Calculated properties

[HSE06 (relaxed in HSE06)] single H atom trapped in an O vacancy in low-density amorphous InGaZnO4 (5.53 g cm⁻³), site-averaged value (remark: a learned potential made the glass; not checked against measurements): energy of reaction per H for incorporation of H from H2 gas into the vacancy, q = 0 before and +1 after filling, E_F at CBM (negative = exothermic) = -0.16 eV, energy of reaction per H for incorporation of H from H2 gas into the vacancy, q = +2 before and +1 after filling, E_F at CBM (negative = exothermic) = -0.65 eV